MnReAsO₇ [P-3] | r2SCAN+U+rVV10 | D_calc 5.62 g/cm3 | energy above the lowest-energy combination of other phases 32 meV per atom
KTlYInSe₄ [P2/m] | r²SCAN | D_calc 5.56 g/cm3 | energy above the lowest-energy combination of other phases 53 meV per atom | cohesive energy 3.76 eV atom⁻¹
CsLi2Al3O6 [P21/m], no spin | r²SCAN | D_calc 3.90 g/cm3 | cohesive energy 5.39 eV atom⁻¹
PbV₂O₇ [Pa-3] | r2SCAN+U | D_calc 3.88 g/cm3
AlOF [Pmn2₁] | r²SCAN | D_calc 3.67 g/cm3 | energy above the lowest-energy combination of other phases 90 meV per atom | cohesive energy 5.91 eV atom⁻¹
La4AcNi2Pd2In [Pmmm] | r²SCAN | D_calc 7.68 g/cm3 | energy above the lowest-energy combination of other phases 62 meV per atom | cohesive energy 4.43 eV atom⁻¹ | Fermi-level density of states 0.81 per eV per atom
KRhP₂O₇ [P2₁/c] | r2SCAN+rVV10 | D_calc 3.71 g/cm3 | energy above the lowest-energy combination of other phases -33 meV per atom | cohesive energy 5.19 eV atom⁻¹
BiCu16Ga8Al7Te32 [P-4] | HSEsol | D_calc 5.79 g/cm3 | energy above the lowest-energy combination of other phases 15 meV per atom
Ca3TeSeS [Imm2] | r2SCAN+rVV10 | D_calc 3.70 g/cm3 | energy above the lowest-energy combination of other phases 48 meV per atom | cohesive energy 4.69 eV atom⁻¹
Ag₂₅Bi₃O₁₈ [P-3] | r²SCAN | D_calc 8.21 g/cm3 | energy above the lowest-energy combination of other phases -7 meV per atom | cohesive energy 3.17 eV atom⁻¹
AgMg₁₅O₁₆ [I4/mmm] | r²SCAN | D_calc 3.96 g/cm3 | energy above the lowest-energy combination of other phases 43 meV per atom | cohesive energy 5.07 eV atom⁻¹
K2MnPt9Si5 [C2] | r²SCAN | D_calc 10.59 g/cm3 | energy above the lowest-energy combination of other phases 55 meV per atom | cohesive energy 5.34 eV atom⁻¹ | Fermi-level density of states 0.24 per eV per atom